r2SCAN gives the hydrogen interstitial (H_i) in the vicinity of the SiO₂–4H-SiC(11̄00) interface (1.8 Å into the amorphous SiO2 from interface 2, bonded to 1 O at charge +1, bonded to 1 C at charge -1) (remark: one site in one model; the H stays a proton, with its electrons on the stack's own atoms; not converged with the cell's size; its depth differs with its charge; the same calculation in HSE06 missed its lab check) an effective correlation energy U (charge 0) of 0.23 eV.